Simulation summary

Within r2SCAN+rVV10, VTaCu2Ag2Cs2Te8 (space group P21) is found to have a calculated Eg^dir of 0.93 eV.